DFT results

DFT (PBEsol) gives PbBaSO6 (space group P312) a Voigt–Reuss–Hill shear modulus of 35.12 GPa, a VRH-averaged elastic modulus E of 93.75 GPa, an elastic constant C11 of 186.7 GPa, an elastic constant C12 of 111.2 GPa and an elastic constant C13 of 50.48 GPa. DFT (PBEsol) gives Ga4InAuY (space group P4/mmm) (remark: without LO-TO splitting) an ω_max(Γ) of 196 cm^-1. MS2 predicts that PtCaH4 (space group Immm) has a hole eff. mass (directional harmonic avg.) of 0.573 mₑ. DFT (PBEsol) gives gamma′-AlNi3 (+2.4% biaxial strain in the (110) plane) (remark: without LO-TO splitting) an ω_max(Γ) of 342 cm^-1.